Calculated properties

We ran PW6B95-D3(BJ)//ωB97X-D3(BJ) on the bimolecular gas-phase exchange MoOF4 + Zn(C2H5)2 → MoO(C2H5)F3 + Zn(C2H5)F (remark: not checked against measurements) and found that its reaction enthalpy at 298 K is -16.5 kJ/mol.
When the gas-phase abstraction Hf(N(CH3)2)3Cp + H → Hf(CH3NCH2)(N(CH3)2)2Cp + H2 is calculated with ωB97M-V//ωB97X-D3(BJ) (remark: this method missed its lab check on transition metals' reaction enthalpies), the reaction enthalpy at 298 K is -64.9 kJ/mol, the Gibbs energy of reaction at 100 °C and 1 bar is -69.0 kJ/mol, the Gibbs energy of reaction at 200 °C and 1 bar is -70.9 kJ/mol, the Gibbs energy of reaction at 300 °C and 1 bar is -72.9 kJ/mol and the Gibbs energy of reaction at 400 °C and 1 bar is -75.1 kJ/mol.
When gas-phase protolytic ligand exchange between Ti(CH3)Cl3 and (CH3)3CNH2 forming Ti((CH3)3CNH)Cl3 and CH4 is calculated with r2SCAN-D4//ωB97X-D3(BJ) (remark: the same calculation in ωB97M-V missed its lab check on transition metals' reaction enthalpies), the reaction enthalpy at 298 K is -126.2 kJ/mol.
We ran PBE0-D3(BJ)//ωB97X-D3(BJ) on the gas-phase oxidative addition Mo(EtCp)2 + CH4 → MoH(EtCp)2(CH3) (remark: the same calculation in ωB97M-V missed its lab check on transition metals' reaction enthalpies) and found that its reaction enthalpy at 298 K is -13.0 kJ/mol.
When the bimolecular gas-phase exchange RuOF4 + TiCl4 → RuOClF3 + TiCl3F is calculated with ωB97M-V//ωB97X-D3(BJ) (remark: not checked against measurements), the reaction enthalpy at 298 K is -64.3 kJ/mol, the Gibbs energy of reaction at 100 °C and 1 bar is -72.9 kJ/mol, the Gibbs energy of reaction at 200 °C and 1 bar is -75.4 kJ/mol, the Gibbs energy of reaction at 300 °C and 1 bar is -77.9 kJ/mol and the Gibbs energy of reaction at 400 °C and 1 bar is -80.4 kJ/mol.
We ran r2SCAN-D4//ωB97X-D3(BJ) on the bimolecular gas-phase exchange ReF6 + AlH3 → ReHF5 + AlH2F (remark: not checked against measurements; strong spin-orbit coupling is left out) and found that its reaction enthalpy at 298 K is -85.8 kJ/mol.
When the protolytic elimination of HCl from MoO(OH)Cl3 + H2O to form MoO(OH)2Cl2 in the gas phase is calculated with ωB97M-V//ωB97X-D3(BJ) (remark: this method missed its lab check on transition metals' reaction enthalpies), the reaction enthalpy at 298 K is -8.7 kJ/mol, the Gibbs energy of reaction at 100 °C and 1 bar is -3.2 kJ/mol, the Gibbs energy of reaction at 200 °C and 1 bar is -2.3 kJ/mol, the Gibbs energy of reaction at 300 °C and 1 bar is -1.5 kJ/mol and the Gibbs energy of reaction at 400 °C and 1 bar is -0.9 kJ/mol.
We ran ωB97M-V//ωB97X-D3(BJ) on the bimolecular gas-phase exchange RuH2(O)F2 + AlH3 → RuH3(O)F + AlH2F (remark: not checked against measurements; a species has a lower, rearranged form) and found that its reaction enthalpy at 298 K is -221.2 kJ/mol, its Gibbs energy of reaction at 100 °C and 1 bar is -226.3 kJ/mol, its Gibbs energy of reaction at 200 °C and 1 bar is -227.5 kJ/mol, its Gibbs energy of reaction at 300 °C and 1 bar is -228.7 kJ/mol and its Gibbs energy of reaction at 400 °C and 1 bar is -229.8 kJ/mol.
When the reaction Ti(CH3)Cl3(g) + SiHCl3(g) → Ti(SiCl3)(CH3)Cl2(g) + HCl(g) is calculated with PW6B95-D3(BJ)//ωB97X-D3(BJ) (remark: not checked against measurements), the reaction enthalpy at 298 K is 172.2 kJ/mol.
We ran CCSD(T)//ωB97X-D3(BJ) on the bimolecular gas-phase exchange RuH(O)F3 + BH3 → RuH2(O)F2 + BH2F (remark: not checked against measurements; a species has a lower, rearranged form) and found that its reaction enthalpy at 298 K is -190.0 kJ/mol.
When the gas-phase oxidative addition of SiH2Cl2 to CoH(PF3)3 to form CoH2(SiHCl2)(PF3)3 is calculated with PW6B95-D3(BJ)//ωB97X-D3(BJ) (remark: the same calculation in ωB97M-V missed its lab check on transition metals' reaction enthalpies), the reaction enthalpy at 298 K is -120.2 kJ/mol.
When the gas-phase protolysis ScCp2Cl + HI → ScCpClI + CpH is calculated with ωB97M-V//ωB97X-D3(BJ) (remark: this method missed its lab check on transition metals' reaction enthalpies), the reaction enthalpy at 298 K is 10.9 kJ/mol, the Gibbs energy of reaction at 100 °C and 1 bar is -3.5 kJ/mol, the Gibbs energy of reaction at 200 °C and 1 bar is -6.9 kJ/mol, the Gibbs energy of reaction at 300 °C and 1 bar is -10.0 kJ/mol and the Gibbs energy of reaction at 400 °C and 1 bar is -13.0 kJ/mol.
We ran PW6B95-D3(BJ)//ωB97X-D3(BJ) on the gas-phase ligand exchange Ir(acac)(cod) + TiCl4 → Ir(cod)Cl + Ti(acac)Cl3 (acac: acetylacetonate, cod: 1,5-cyclooctadiene) (remark: not checked against measurements) and found that its reaction enthalpy at 298 K is 32.0 kJ/mol.
We ran r2SCAN-D4//ωB97X-D3(BJ) on the gas-phase ligand exchange MoHCp(CO)3 + Zn(C2H5)2 → Mo(C2H5)Cp(CO)3 + ZnH(C2H5) (remark: not checked against measurements) and found that its reaction enthalpy at 298 K is 52.6 kJ/mol.
When the gas-phase oxidative addition Ir(CH2CHCH2)(CO)2 + CH4 → IrH(CH2CHCH2)(CH3)(CO)2 is calculated with CCSD(T)//ωB97X-D3(BJ) (remark: the same calculation in ωB97M-V missed its lab check on transition metals' reaction enthalpies), the reaction enthalpy at 298 K is 38.6 kJ/mol.
When the bimolecular gas-phase exchange RuH3F2 + SiH4 → RuH4F + SiH3F is calculated with PW6B95-D3(BJ)//ωB97X-D3(BJ) (remark: not checked against measurements), the reaction enthalpy at 298 K is -122.0 kJ/mol.
We ran ωB97M-V//ωB97X-D3(BJ) on the gas-phase ligand exchange WH2Cp2 + SiH2I2 → WHCp2I + SiH3I (remark: not checked against measurements) and found that its reaction enthalpy at 298 K is -12.1 kJ/mol, its Gibbs energy of reaction at 100 °C and 1 bar is -10.4 kJ/mol, its Gibbs energy of reaction at 200 °C and 1 bar is -9.7 kJ/mol, its Gibbs energy of reaction at 300 °C and 1 bar is -9.1 kJ/mol and its Gibbs energy of reaction at 400 °C and 1 bar is -8.3 kJ/mol.
When the gas-phase reaction CoCp2 + Si(OCH3)(OSiH3)3 → Co(CH3O)Cp + Si(OSiH3)3(cyclo[CHCHCHCHCH]) (second reactant: a molecular model of a methoxy group; surface modeled: silica) is calculated with PW6B95-D3(BJ)//ωB97X-D3(BJ) (remark: not checked against measurements), the reaction enthalpy at 298 K is 182.4 kJ/mol.
When the gas-phase abstraction NbH3Cp2 + CH3 → NbH2Cp2 + CH4 is calculated with r2SCAN-D4//ωB97X-D3(BJ) (remark: the same calculation in ωB97M-V missed its lab check on transition metals' reaction enthalpies), the reaction enthalpy at 298 K is -166.8 kJ/mol.
When the gas-phase oxidative addition Rh(C2H4)Cp + HBr → RhH(C2H4)CpBr is calculated with r2SCAN-D4//ωB97X-D3(BJ) (remark: the same calculation in ωB97M-V missed its lab check on transition metals' reaction enthalpies), the reaction enthalpy at 298 K is -174.4 kJ/mol.
We ran r2SCAN-D4//ωB97X-D3(BJ) on the gas-phase oxidative addition of HBr to Ru(CO)4 to form RuHBr(CO)4 (remark: the same calculation in ωB97M-V missed its lab check on transition metals' reaction enthalpies) and found that its reaction enthalpy at 298 K is -150.8 kJ/mol.
When the gas-phase abstraction Ir(EtCp)(CO)2 + H → Ir(cyclo[C(CHCH3)CHCHCHCH])(CO)2 + H2 is calculated with PBE0-D3(BJ)//ωB97X-D3(BJ) (remark: the same calculation in ωB97M-V missed its lab check on transition metals' reaction enthalpies), the reaction enthalpy at 298 K is -61.8 kJ/mol.
When the gas-phase ligand exchange TaH(CH3)2Cl2 + SiH4 → TaH2(CH3)Cl2 + SiH3CH3 is calculated with PW6B95-D3(BJ)//ωB97X-D3(BJ) (remark: not checked against measurements), the reaction enthalpy at 298 K is 8.6 kJ/mol.
We ran CCSD(T)//ωB97X-D3(BJ) on the gas-phase ligand exchange SiHCl3 + BBr3 → SiHBrCl2 + BBr2Cl (remark: not checked against measurements) and found that its reaction enthalpy at 298 K is -2.5 kJ/mol.